According to B2GP-PLYP-D3(BJ)//ωB97X-D3(BJ), gas-phase negative ion formation via e⁻ + RhF₆ → RhF₅ + F⁻ (remark: not checked against measurements) has a thermochemical threshold at 0 K of -1.18 eV. At the r2SCAN-D4//ωB97X-D3(BJ) level, the reaction CuF₂(g) + e⁻ → CuF⁻(g) + F(g) (remark: not checked against measurements) shows a thermochemical threshold at 0 K of 2.51 eV. At the r2SCAN-D4//ωB97X-D3(BJ) level, the gas-phase dissociative electron attachment e⁻ + SiEt3 → SiEt2 + C2H5⁻ (remark: not checked against measurements) shows a thermochemical threshold at 0 K of 3.02 eV. At the ωB97M-V//ωB97X-D3(BJ) level, the gas-phase dissociative electron attachment e⁻ + IMe → C4H5N2 (SMILES C[N+]1=[C-][N]C=C1) + CH3⁻ (parent molecule: 1,3-dimethylimidazol-2-ylidene) (remark: not checked against measurements) shows a thermochemical threshold at 0 K of 3.27 eV.